- Sr8Ag7Cu(AsO4)8 (space group C2, No. 5): r2SCANh computed VBM–CBM gap 2.00 eV
- monoclinic Y2O3 (space group C2/m): HSE computed VBM–CBM gap 5.61 eV [measured: Y2O3 (Ia-3): band gap = 5.6 eV (approximate value)]
- Ca2TaN3 (calcium tantalum nitride) (space group Cmc2_1, No. 36): r²SCAN computed VBM–CBM gap 3.38 eV
- Ba3AlTe4Br (space group I4/mcm, No. 140): HSE computed VBM–CBM gap 2.68 eV
- Lu5Si5O17 (space group P1, No. 1): HSE computed VBM–CBM gap 4.28 eV
- AgI (space group I4/mmm): HSE06+D3 computed VBM–CBM gap 1.53 eV [measured: AgI (wurtzite, P63mc): band gap = 2.8 eV (300 K)]
- PbI2 (lead iodide) (space group Cccm, No. 66): HSE computed VBM–CBM gap 2.40 eV [measured: PbI2 (P-3m1): band gap = 2.32 eV (298 K, direct)]
- Mg16TcSb7N24 (space group Pm, No. 6): r2SCANh computed VBM–CBM gap 1.10 eV
- SrIrO4 (strontium iridium oxide) (space group Pnma, No. 62): r²SCAN computed VBM–CBM gap 0.13 eV
- Sc2SeS2 (space group Immm, No. 71): HSE computed VBM–CBM gap 2.13 eV
- SnSiSe4 (space group I-4): r²SCAN computed VBM–CBM gap 1.99 eV
- PrNdF6 (space group C2): HSE (remark: 4f levels left out) computed VBM–CBM gap 9.95 eV
- Gd2Zr2O7 (space group Fd-3m): HSE computed VBM–CBM gap 4.59 eV
- CuRu2I6 (copper ruthenium iodide) (space group Cm, No. 8): r²SCAN computed VBM–CBM gap 0.00 eV
- MgIn2Te4 (magnesium indium telluride) (space group I-4, No. 82): HSE computed VBM–CBM gap 2.03 eV
- NaMgPO4 (space group Pnma, No. 62): HSE computed VBM–CBM gap 7.11 eV
- As2O3 (space group R-3c, No. 167): HSE computed VBM–CBM gap 4.10 eV [measured: As2O3 (monoclinic, P21/c): band gap = 4.0 eV]
- Sn2S3 (tin sulfide) (space group R-3, No. 148): G0W0 with spin-orbit coupling computed VBM–CBM gap 1.23 eV [measured: Sn2S3 (Pnma): band gap = 1.1 eV]
- La2Zn2O2Te2Se (space group I-4m2, No. 119): evGW0 computed VBM–CBM gap 3.42 eV
- Nb3V5O20 (niobium vanadium oxide) (space group P4, No. 75): DD-r2SCANH with spin-orbit coupling computed VBM–CBM gap 3.32 eV
- VAs2 (vanadium arsenide) (space group C2/m, No. 12): r²SCAN computed VBM–CBM gap 0.00 eV
- Y2BiGaO7 (yttrium bismuth gallium oxide) (space group P-1, No. 2): HSE computed VBM–CBM gap 3.34 eV
- AlB12C6N10 (space group Amm2, No. 38): HSE computed VBM–CBM gap 1.38 eV
- Mo2GaN (molybdenum gallium nitride) (space group Cmcm, No. 63): r²SCAN computed VBM–CBM gap 0.00 eV
- LiAl6Sb6Br (space group Pmn21): HSE computed VBM–CBM gap 1.77 eV
- Zn2ZrO4 (zinc zirconium oxide) (space group R-3, No. 148): r²SCAN computed VBM–CBM gap 3.56 eV
- V-Fe-Ru-Al compound VFeRuAl (space group F-43m, No. 216), start: HSE06: GW (G0W0 from HSE06) computed VBM–CBM gap 0.00 eV
- SmAgTe2 (samarium silver telluride) (space group P3m1, No. 156): HSE (remark: 4f levels left out) computed VBM–CBM gap 1.60 eV
- SnB2O5 (space group P2_1/c, No. 14): HSE computed VBM–CBM gap 3.69 eV
- cristobalite-type BPO4: r²SCAN computed VBM–CBM gap 8.26 eV
- Hg3IrBr9 (mercury iridium bromide) (space group P-3, No. 147): r2SCAN+rVV10 computed VBM–CBM gap 1.81 eV
- PdSiO3 (space group R-3): r²SCAN computed VBM–CBM gap 1.44 eV